DFT results

crystal	method	remark	E$_v$(film) - E$_v$(substrate) [eV]	E$_c$(film) - E$_c$(substrate) [eV]
CaS(100) (Fm-3m)/CuInSe$_2$(110) (I-42d)	r2SCAN+rVV10 with HSE06 band edges	-	-1.32	1.33
P-3m1 MgCl2(0001) on R-3 In6WO12(12-3-1), fit 2	r2SCAN+rVV10 with HSE06 band edges	-	0.712	3.99
InP(111)B (F-43m)/MoS$_2$(0001) (P6$_3$/mmc)	r2SCAN+rVV10 with HSE06 band edges	-	0.871	0.807
KCl(100) (Fm-3m)/HfPdSn(100) (F-43m)	r2SCAN+rVV10 with HSE06 band edges	-	-5.24	0.776
Fm-3m AgCl(110) on F-43m SiGe(110)	r2SCAN+rVV10 with HSE06 band edges	-	-2.24	-0.889
Ia-3 Gd2O3(110) on F-43m ZnTe(110)	r2SCAN+rVV10 with HSE06 band edges	4f levels left out	-1.42	1.94
Fm-3m LiF(100) on Cmce Ba2PdF6(100)	r2SCAN+rVV10 with HSE06 band edges	-	-1.62	6.20
Na$_2$O(111) (Fm-3m)/Pr$_2$O$_3$(0001) (P-3m1)	r2SCAN+rVV10 with HSE06 band edges	4f levels left out	0.518	-1.09